DFT results

MS0 predicts that AgAsCO [P21/m] has an effective mass of electrons of 0.59 m_0.
PBEsol predicts that MgCdZnTe3 (magnesium cadmium zinc telluride) [Imm2] has an effective mass of electrons of 0.10 m_0.
r2SCAN gives Ba2Sr2AsSbI2 [P2/m] an effective mass of electrons of 0.42 m_0.
HSE06+D3(BJ) gives Cd6TeS5 [Cm] an effective mass of electrons of 0.16 m_0.
PBEsol gives Pb7SSe5Te [R3m] (remark: doubtful: the gap is so narrow that the bands may be inverted) an effective mass of electrons of 0.11 m_0.
LDA gives MgZn3S2Te2 [R3m] (remark: doubtful: the gap is so narrow that the bands may be inverted) an effective mass of electrons of 0.11 m_0.
PBEsol predicts that CdZn3Se3Te [Cm] has an effective mass of electrons of 0.07 m_0.
r2SCAN gives BaSr3Ca4Sb4 (barium strontium calcium antimonide) [Amm2] (remark: doubtful: the gap is so narrow that the bands may be inverted) an effective mass of electrons of 0.28 m_0.
LDA predicts that Tl6AsPO8 [P3] has an effective mass of electrons of 0.41 m_0.
r2SCAN predicts that MgYCuAsP [Cm] (remark: doubtful: the gap is so narrow that the bands may be inverted) has an effective mass of electrons of 0.43 m_0.
r2SCAN predicts that Sc4S3O3 [C2] has an effective mass of electrons of 0.70 m_0.
HSE06 predicts that Ba2RuInO6 (barium ruthenium indium oxide) [Fm-3m] (remark: not the ground state) has an effective mass of electrons of 1.51 m_0.
PBEsol predicts that CsBe4P3 (cesium beryllium phosphide) [P4/mmm] has an effective mass of electrons of 0.35 m_0.
r2SCAN gives Cd2HgZn2Te5 (cadmium mercury zinc telluride) [R3m] an effective mass of electrons of 0.07 m_0.
r2SCAN-L gives Sc2ZnO4 (scandium zinc oxide) [R3m] an effective mass of electrons of 0.83 m_0.
r2SCAN gives LaSeF [P63mc] an effective mass of electrons of 1.59 m_0.